Calculated properties

Compound	Symmetry	Case	Method	Remark	A_iso(¹⁷⁷Hf) [MHz]	¹⁷⁷Hf dipolar HFC A_dip (A∥ = A_iso + 2A_dip) [MHz]
HfO2	Pca21	Ti on Hf's site next to a vacancy of O, charge -2, spin 1, on the O site with 4 Hf at a mean 2.18 Å, about C1 symmetry, nucleus: Hf with 6 O at 2.06 to 2.32 Å, 3.32 Å from the atom with the most spin	hybrid DFT (HSE06)	hardly checked against measurements for such a metal; the electron may be partly the host's own; the isotropic part lacks core polarization	-5.05	0.35